Compound & Symmetry & System & Theory & N(E) within ~0.4 eV of E$_{F}$ [states/eV per atom] \\
\hline
Ge3Sb2Se6 & R3m & Si substituting for Sb (site 2 of 2), 25% Si & rVV10 & 0.272 \\